According to r²SCAN+rVV10, polar orthorhombic (Pca21) Hf0.5Zr0.5O2 with La on 6.25% of the cation sites and Ta on 6.25% of the cation sites (stress-free, one quasi-random Hf14Zr14La2Ta2O64 cell, single domain, axis 1 the long one and 3 along the polarization as counted from fluorite) (remark: not checked against measurements) has a piezoelectric modulus e33 of -1.72 C m⁻², a piezoelectric modulus e31 of -1.89 C m⁻², a piezoelectric modulus e32 of -1.64 C m⁻², a piezoelectric modulus e15 of -0.27 C m⁻² and a piezoelectric modulus e24 of 0.71 C m⁻².

According to r2SCAN, wurtzite GaN co-doped with Ca (16.7% of cation sites) and Ti (16.7% of cation sites) ((0001) thin film under +2% biaxial strain, one quasirandom Ga32Ca8Ti8N48 supercell, monodomain state) (remark: not checked against measurements) has a piezoelectric modulus e33 of 1.41 C m⁻², a piezoelectric modulus e31 of -0.22 C m⁻², a piezoelectric modulus e15 of -0.12 C m⁻² and a piezoelectric modulus e31,f of a laterally clamped film of -0.87 C m⁻².

At the LDA level, polar Pca2₁ ZrO2 containing Al on 6.25% of cation sites together with compensating O-site vacancies on 1.56% of O sites (one Zr30Al2O63 quasi-random supercell as a single-domain (111) film, equibiaxial strain of 0%, Voigt axes set with 1 on the long axis and 3 on the polarization vector counted from the fluorite structure) (remark: not checked against measurements; functionals disagree widely) shows a piezoelectric modulus e33 of -1.92 C m⁻².

At the PBEsol level, polar Pca2₁ ZrO2 containing Sr on 3.12% of cation sites together with compensating O-site vacancies on 1.56% of O sites (one Zr31SrO63 quasi-random supercell as a single-domain (001) film, equibiaxial strain of -2%, Voigt axes set with 1 on the long axis and 3 on the polarization vector counted from the fluorite structure) (remark: not checked against measurements; functionals disagree widely) shows a piezoelectric modulus e33 of -0.94 C m⁻².

At the r2SCAN level, polar Pca2₁ HfO2 containing In on 6.25% of cation sites together with compensating O-site vacancies on 1.56% of O sites (one Hf30In2O63 quasi-random supercell as a single-domain (111) film, equibiaxial strain of +2%, Voigt axes set with 1 on the long axis and 3 on the polarization vector counted from the fluorite structure) (remark: not checked against measurements) shows a piezoelectric modulus e33 of -1.40 C m⁻², a piezoelectric modulus e31 of -2.92 C m⁻², a piezoelectric modulus e32 of -1.67 C m⁻², a piezoelectric modulus e15 of -0.47 C m⁻² and a piezoelectric modulus e24 of 0.52 C m⁻².

At the r2SCAN level, wurtzite AlN alloyed with Lu at 33.3% of the cation sites ((0001) thin film under -3% biaxial strain, one quasirandom Al32Lu16N48 supercell, monodomain state) (remark: not checked against measurements) shows a piezoelectric modulus e33 of 1.25 C m⁻², a piezoelectric modulus e31 of -0.73 C m⁻², a piezoelectric modulus e15 of -0.56 C m⁻² and a piezoelectric modulus e31,f of a laterally clamped film of -1.29 C m⁻².

According to r2SCAN, Si-substituted Pca2₁ Hf0.5Zr0.5O2, 6.25% of cation sites (one Hf15Zr15Si2O64 quasi-random supercell as a single-domain (111) film, equibiaxial strain of -1%, Voigt axes set with 1 on the long axis and 3 on the polarization vector counted from the fluorite structure) (remark: not checked against measurements) has a piezoelectric modulus e33 of -2.22 C m⁻², a piezoelectric modulus e31 of -2.70 C m⁻², a piezoelectric modulus e32 of -1.83 C m⁻², a piezoelectric modulus e15 of -0.54 C m⁻² and a piezoelectric modulus e24 of 0.75 C m⁻².

At the r²SCAN+rVV10 level, wurtzite AlN co-doped with Ca (16.7% of cation sites) and Ge (16.7% of cation sites) (0 GPa, Al32Ca8Ge8N48 quasirandom supercell, single configuration, one polar domain) (remark: not checked against measurements) shows a piezoelectric modulus e33 of 1.16 C m⁻², a piezoelectric modulus e31 of -0.55 C m⁻², a piezoelectric modulus e15 of -0.36 C m⁻² and a piezoelectric modulus e31,f of a laterally clamped film of -0.95 C m⁻².